DFT results

4H-SiC [P63mc], Cl on C's site next to Ga on Si's site, 4H polytype, charge +1, spin 1/2, on the hexagonal site of C and the hexagonal site of Si, about Cs symmetry, nucleus: C with 4 Si at 1.83 to 1.91 Å, 1.83 Å from the atom with the most spin; HSE06; isotropic ¹³C hyperfine coupling constant: 27.4 MHz; axial component b of the carbon-13 hyperfine tensor (A∥ = a + 2b): 1.64 MHz; spin density integrated over the atom's Voronoi cell: 0.029 electrons; atomic s spin population ρ_s (PAW sphere): 0.004 electrons; integrated p spin density inside the atomic PAW sphere: 0.003 electrons